## isolated slab with 2 metal-atom layers built from bulk ferroelectric Pca21 Hf0.5Zr0.5O2 in the (010) orientation, c-axis polarization, alternating hafnium and zirconium planes, H2O uptake of 2 per 27 Å² per side
PBEsol on r2SCAN+rVV10 geometries results
remark: not checked against measurements
E_form from bulk monoclinic P21/c and free molecular H2O at 0 K: -88.2 meV per cation

## antipolar o-HfO2 (210) film (Pbca, freestanding, 8 cation layers thick), hkl in the 10.0 × 5.2 × 5.0 Å cell setting, 6 H2O/73 Å² adsorbed on each face
r2SCAN on r2SCAN+rVV10 geometries results
remark: not checked against measurements
E_form from bulk monoclinic P21/c and free molecular H2O at 0 K: -52.8 meV per cation
energy of the parent bulk crystal relative to the bulk monoclinic (P21/c) phase: 44.1 meV per cation